Computed values

Crystal; Space group; System; observed; Functional; Remark; Result
Fe3CoB4; Pmn21; -; -; MACE-MPA-0 (machine-learned potential); -; cell volume per atom 7.7 Å³ per atom
ScSnSe2I; I-4m2, #119; -; -; HSE06 hybrid DFT; -; calculated bandgap energy 1.07 eV
InGaSb2; P3m1; neutral Sb-on-In antisite, 36-atom cell, from the pure elements; -; GGA-PBEsol; doubtful; energy of formation 1.24 eV
MgNi2P; Pnma, #62; (100) surface plane, 12.8 Å thick film; -; r2SCAN meta-GGA; -; density of electronic states g(E) within roughly 0.2 eV on either side of the Fermi level 0.385 states/eV per atom
CrI3; -; sheet; -; revPBE; -; E_vac − E_VBM 5.77 eV
LaCu2Si2; I4/mmm, #139; arsenic dopant on a silicon site, 1/10 substitution; -; r2SCAN meta-GGA; -; density of electronic states g(E) within roughly 0.4 eV on either side of the Fermi level 0.231 states/eV per atom
Sc3AlN4; Pm-3m, #221; -; -; PET-OMAD-S+D3(BJ) (machine-learned potential); -; cell volume per atom 10.3 Å³ per atom
elemental ruthenium (Ru); -; film with its surfaces parallel to the (0001) planes, about 9 Å thick, with palladium in place of the outermost ruthenium; -; r2SCAN meta-GGA; -; calculated bandgap energy 0.00 eV
TaNb4N5; P-6m2; -; -; r2SCAN meta-GGA; -; density of electronic states g(E) within roughly 0.4 eV on either side of the Fermi level 0.090 states/eV per atom
theta-Al2O3; C2/m; (100) surface, 5.8 Å film; Al2O3 (phase not stated): mean surface energy = 0.905 J/m² (face); PET-OMat-S (machine-learned potential); -; surface formation energy 0.57 J m-2
HfTiNbN3; Imm2; (010) surface, 4.4 Å film; -; GGA-PBEsol; -; E_vac − EF 2.89 eV
GaAl3N4; Pmc2_1, #26; indium dopant on an aluminum site (site 1 of 3), 1/12 substitution; -; GGA-PBE; -; "lattice parameter a 3.177 Å; b 11.00 Å; unit cell dimension c 5.132 Å; mean distance between the dopant and its 4 nearest neighbours 2.115 Å; ΔV/V (per-atom volumes) 2.773 %"